interface between Os3Ni and a-Al2O3 by r²SCAN (remark: a learned potential made the glass; this method failed a lab check: effective work function on HfO₂) → effective work function (EWF) 4.49 eV
vertical CF/SiH heterostructure of monolayers by r²SCAN+rVV10 with HSE06 band edges (remark: this method failed a lab check: barrier for holes) → valence band offset ΔEv (positive if lower in the top layer) 3.44 eV
cubic Mo3Ga(110) on rhombohedral BaTiO3(11-20) by r²SCAN+rVV10 with HSE06 band edges (remark: this method failed a lab check: a barrier's change between two metals on one substrate) → n-type barrier height 0.226 eV, p-type barrier height 3.44 eV
junction between Ga0.5625Al0.4375As and MgSe0.4375S0.5625, coherently strained to (110)-oriented Al0.375Ga0.625As by HSE06+SOC → valence band offset ΔEv (positive if lower in the second layer) 2.06 eV, theoretical Eg(first layer) 1.91 eV, theoretical Eg(second layer) 3.89 eV
junction between Al0.4375In0.5625P and GaP0.8125As0.1875, coherently strained to (001)-oriented In0.4375Ga0.5625P by HSE06+SOC → conduction band offset ΔEc (positive if lower in the first layer) -0.0864 eV, valence band offset ΔEv (positive if lower in the second layer) -0.428 eV, theoretical Eg(first layer) 2.20 eV, theoretical Eg(second layer) 1.69 eV
I41/amd YSi2(001) on P-3m1 BaMg2P2(10-11) by r²SCAN+rVV10 (remark: this method failed a lab check: work of separation) → ideal work of separation 0.984 J/m2
cubic MgSe(100)/orthorhombic K2Se3(010) heterojunction by r²SCAN+rVV10 with HSE06 band edges → valence band offset ΔEv (positive if lower in the substrate) 0.0693 eV, conduction band offset ΔEc (positive if lower in the substrate) 1.12 eV
4H-SiC covered by a-B0.8Ba0.2O1.4 by r²SCAN with hybrid band edges (remark: a learned potential made the glass; this method failed a lab check: barrier for electrons) → electron barrier height 2.08 eV
cubic NiMnSb(111) on hexagonal Sc2O2S(0001) by r²SCAN+rVV10 with HSE06 band edges (remark: this method failed a lab check: a barrier's change between two metals on one substrate) → n-type barrier height 1.06 eV, p-type barrier height 2.18 eV
P-4m2 HgCdTe2(001) [zincblende (100)] on P4/nmm Bi2OS2(001) by r²SCAN+rVV10 → ideal work of separation 0.310 J/m2, shortest interatomic distance across the interface 3.07 Å, interface dipole Δ 0.152 eV
interface between In(101) and quartz-type SiO2(0001) by r²SCAN+rVV10 → equilibrium interface separation deq 3.46 Å
fcc Cu(111) covered by face-centered cubic Rh(111), coincidence cell 4 by r²SCAN+rVV10 → ideal work of separation 3.89 J/m2, shortest interatomic distance across the interface 2.43 Å, contact potential 0.334 eV
rhombohedral HgIn(01-12) covered by tetragonal TiGa3(101) by r²SCAN+rVV10 → ideal work of separation 1.76 J/m2, shortest interatomic distance across the interface 2.96 Å, contact potential 0.400 eV
Fm-3m NdS(100) on I4/mmm Bi2O2Se(103) by r²SCAN+rVV10 → shortest interatomic distance across the interface 2.36 Å, interface dipole Δ -1.28 eV
tetragonal CuInSe2(101) covered by monoclinic InTaO4(010) by r²SCAN+rVV10 → ideal work of separation 0.674 J/m2, shortest interatomic distance across the interface 2.14 Å, interface dipole Δ -0.402 eV
hexagonal WC(10-10) covered by body-centered cubic Mo(100) by r²SCAN+rVV10 → ideal work of separation 5.35 J/m2, shortest interatomic distance across the interface 2.03 Å, contact potential -1.61 eV
Fm-3m YP(100) on P42/mnm TaO2(110) by r²SCAN+rVV10 → ideal work of separation 1.27 J/m2, shortest interatomic distance across the interface 2.25 Å, contact potential 0.403 eV
cubic GeTe(100) covered by cubic GaN(110) by r²SCAN+rVV10 → ideal work of separation 1.02 J/m2, shortest interatomic distance across the interface 1.97 Å, interface dipole Δ 0.0291 eV
tetragonal Sr2ZnN2(001)/cubic SrTiO3(100) heterojunction by r²SCAN+rVV10 with HSE06 band edges → valence band offset ΔEv (positive if lower in the substrate) 1.11 eV, conduction band offset ΔEc (positive if lower in the substrate) -0.608 eV
interface between Cu(111) and NaTaO3(010) by r²SCAN+rVV10 → equilibrium interface separation deq 2.12 Å
vertical LaOI/BiOI heterostructure of monolayers by r²SCAN+rVV10 → binding energy between the layers 10.3 meV/Å^2, interface spacing 3.83 Å, interface dipole Δ -0.0128 eV
tetragonal CuGaSe2(110) covered by cubic TiIr3(110) by r²SCAN+rVV10 (remark: this method failed a lab check: work of separation) → ideal work of separation 2.51 J/m2
cubic CsPbBr3(100) covered by B2 PrHg(100) by r²SCAN+rVV10 (remark: this method failed a lab check: work of separation) → ideal work of separation 1.80 J/m2
In0.25Al0.125Ga0.625As/Al0.4375Ga0.5625As0.75Sb0.25 on GaAs(001) by HSE06+SOC → conduction band offset ΔEc (positive if lower in the first layer) 0.449 eV, valence band offset ΔEv (positive if lower in the second layer) -0.152 eV, theoretical Eg(first layer) 1.16 eV, theoretical Eg(second layer) 1.45 eV
HfTaSe4 [C2/m] by r²SCAN+rVV10 → net magnetization 0.0 μB per atom
Mo0.75W0.25Se2 on HfSSe by r²SCAN+rVV10 with HSE06 band edges → conduction band offset ΔEc (positive if lower in the bottom layer) 1.00 eV
junction between InSb0.1875As0.8125 and InAs, coherently strained to (001)-oriented GaSb by HSE06+SOC → conduction band offset ΔEc (positive if lower in the first layer) -0.0589 eV, valence band offset ΔEv (positive if lower in the second layer) 0.211 eV, theoretical Eg(first layer) 0.111 eV, theoretical Eg(second layer) 0.263 eV
rhombohedral KLaTe2(10-14) covered by tetragonal MoSi2(001) by r²SCAN+rVV10 (remark: this method failed a lab check: work of separation) → ideal work of separation 0.858 J/m2
hexagonal PtSn(10-11) on orthorhombic Ba2ZnAs2(010) by r²SCAN+rVV10 with HSE06 band edges (remark: this method failed a lab check: a barrier's change between two metals on one substrate) → n-type barrier height 0.331 eV, p-type barrier height 0.786 eV
monoclinic HfZrO4(001) [ferroelectric hafnia (100)] covered by hexagonal MoP(10-10) by r²SCAN+rVV10 (remark: this method failed a lab check: work of separation) → ideal work of separation 0.831 J/m2
orthorhombic ZrGeTe4(010) covered by FeB-type ZrGe(110) by r²SCAN+rVV10 (remark: this method failed a lab check: work of separation) → ideal work of separation 0.828 J/m2
Fd-3m NdPt2(110) on Pm-3m KHgF3(110) by r²SCAN+rVV10 → shortest interatomic distance across the interface 2.15 Å